Crystal  Case  Functional  Remark  Segregation energy from the film's middle (negative if favorable) [eV per N]
a free-standing (0001) film of 6 cation layers cut from hexagonal (P-3m1) La2O3  indexed on a 3.9 × 3.9 × 6.1 Å cell, 2×2 cell, bare, doped with 2 N for O and 1 O vacancy per 53 Å² cell, dopants in the second cation layer  PBEsol on r²SCAN+rVV10 geometries  the same calculation in r2SCAN+rVV10 missed its lab check  0.002
a free-standing (-111) film of 6 cation layers cut from monoclinic (P21/c) Hf0.5Zr0.5O2  Hf and Zr in alternate planes, bare, doped with 1 N for O and 1 F for O per 44 Å² cell, dopants in the second cation layer  r²SCAN+rVV10  this method missed its lab check  -0.157